{"compound": "thallium lead beryllium fluoride Tl2PbBe2F8", "space_group": "#166", "method": "r²SCAN+rVV10", "crystallographic density Dx [g cm⁻³]": 6.97, "ΔE vs. competing phases [meV per atom]": -3, "energy of cohesion [eV/atom]": 4.58}
{"compound": "Ti3MnNd3NaO12", "space_group": "#1", "method": "r²SCAN+U", "volume [Å3/atom]": 12.0}
{"compound": "Gd-Pd-Al compound Gd3Pd6Al2", "space_group": "#229", "method": "r²SCAN", "largest atomic magnetic moment [μB]": 7.16, "saturation magnetization [T]": 1.24, "absolute value of the spin polarization at EF [%]": 11, "E(lowest non-FM order) − E(FM) [meV per magnetic atom]": 18}
{"compound": "LuAsSe", "space_group": "#62", "method": "r²SCAN", "crystallographic density Dx [g cm⁻³]": 8.58, "ΔE vs. competing phases [meV per atom]": 10, "energy of cohesion [eV/atom]": 4.77, "electronic density of states at the Fermi level N(EF) [per eV per atom]": 0.01}
{"compound": "ordered MgSe0.5S0.5", "space_group": "#160", "method": "derived from HSE06, and from the study of doping limits (r²SCAN+rVV10, against HSE06's band edges)", "doping-limit window width [eV]": 4.09}
{"compound": "magnesite (MgCO3)", "space_group": "#167", "method": "r²SCAN", "elongation of the Wulff shape": 1, "flatness of the Wulff construction": 1.48, "fraction of the Wulff shape covered by the predominant {hkl} family [%]": 93, "Wulff-averaged surface energy [J m⁻²]": 0.65, "ΔEf (5 nm particle) [eV/atom]": -2.160, "ECS sphericity": 0.81}
{"compound": "barium iridium antimonide BaIr2Sb2", "space_group": "#11", "system": "(1 0 0) surface", "method": "the study of adsorption in HSE06+D4 (starting from r²SCAN's structures)", "energy of adsorption of oxygen from D4-corrected HSE06 [eV]": 0.17, "energy of adsorption of carbon from D4-corrected HSE06 [eV]": 2.61, "ΔE_C* − ΔE_O* at the HSE06-D4 level [eV]": 2.45}
{"compound": "Na-In-Sn compound NaInSn2", "space_group": "#19", "method": "r²SCAN", "volume [Å3/atom]": 30.0}
{"compound": "manganese iron silicide MnFeSi2", "space_group": "#4", "method": "r²SCAN", "K0 [GPa]": 192}
{"compound": "ordered Mg0.5Hg0.5Te", "space_group": "#122", "method": "the study of doping limits (r²SCAN, against HSE06's band edges)", "p-type dopability limit above the valence band edge [eV]": 0.13, "n-type Fermi-level pinning position below the conduction band edge [eV]": 0.04, "larger of the doping-limit offsets EC − E_lim(n) and E_lim(p) − EV [eV]": 0.13}
{"compound": "beta-ZrNCl", "method": "r²SCAN+rVV10", "heat of formation [eV/atom]": -2.19}
{"compound": "sodium thulium titanium oxide NaTmTi2O6", "space_group": "#31", "method": "HSE06+D3", "volume [Å3/atom]": 10.4}
{"compound": "Y3BiS6", "space_group": "P21/m", "method": "r²SCAN+rVV10", "crystallographic density Dx [g cm⁻³]": 4.68, "ΔE vs. competing phases [meV per atom]": 21, "energy of cohesion [eV/atom]": 5.32}
{"compound": "barium tantalum oxide Ba2Ta2O7", "space_group": "#63", "system": "molybdenum replacing tantalum (Mo(Ta))", "method": "r²SCAN, against HSE06's band edges", "position of the defect's donor level below E_CBM [eV]": 1.64, "defect acceptor level above the valence band edge [eV]": 3.07, "min(ET − EV, EC − ET) for the deepest defect level [eV]": 1.64}
{"compound": "palladium tin antimonide Pd6SnSb", "space_group": "#123", "method": "r²SCAN", "magnetic moment [μB per atom]": 0.00}
{"compound": "Pt-Tl compound Pt3Tl2", "space_group": "#194", "method": "r²SCAN", "shear modulus μ [GPa]": 49, "Young's modulus E [GPa]": 130}
{"compound": "cubic perovskite ThBaO3", "method": "DD-r²SCANH with spin-orbit coupling", "offset of the lowest direct gap above the band gap computed with DD-r²SCANH [eV]": 0.00}
{"compound": "lanthanum nickel oxide La9Ni5O19", "space_group": "#42", "system": "(0 1 0) surface", "method": "r²SCAN", "surface formation energy [J m⁻²]": 1.14}
{"compound": "Ba3As2O8", "space_group": "#166", "method": "HSE", "heat of formation [eV/atom]": -2.38, "experiment": "formation enthalpy -3421.7 kJ/mol (298.15 K)"}
{"compound": "Ni13Ir3", "space_group": "Amm2", "system": "(111) surface, slab: large", "method": "r²SCAN", "OH adsorption energy (r2SCAN) [eV]": -0.75}
{"compound": "Co7Ni3", "space_group": "Amm2", "method": "r²SCAN", "magnetic moment [μB per atom]": 1.47}
{"compound": "rubidium yttrium selenide RbYSe2", "space_group": "#166", "method": "r²SCAN+rVV10", "volume [Å3/atom]": 30.1}
{"compound": "B19 PtV", "system": "(1 0 0) surface", "method": "r²SCAN", "vacuum work function [eV]": 4.62}
{"compound": "mercury cadmium gallium selenide Hg7Cd24GaSe32", "space_group": "#215", "method": "r²SCAN+rVV10", "volume [Å3/atom]": 28.5}